Calculated properties

LDA predicts that Ag₃GeF₇ (R3m, #160) (remark: doubtful: it includes the strain energy of another functional's geometry) has a formation energy per atom of -1.68 eV per atom.
r2SCAN gives Al₂Rh₄FeAg (P4/mmm, #123) a formation energy per atom of -0.55 eV per atom.
rev-vdW-DF2 predicts that Hf3S2SeTe3 (R3) has a formation energy per atom of -1.20 eV per atom.
r2SCAN predicts that SnRuLaSi (P2₁/m, #11) has a formation energy per atom of -0.84 eV per atom.
RPA@r²SCAN gives TiTaNb (P3m1) (remark: doubtful: it includes the strain energy of another functional's geometry) a formation energy per atom of 0.05 eV per atom.
r2SCAN predicts that PdNb₃Ta₂ (Cmmm, #65) has a formation energy per atom of -0.08 eV per atom.
LDA predicts that Ti6SiC2 (P-6) (remark: doubtful: it includes the strain energy of another functional's geometry) has a formation energy per atom of -0.56 eV per atom.
MACE-MPA-0 (machine-learned potential) gives TiMnAgTe₄ (Imma, #74) a formation energy per atom of -0.39 eV per atom.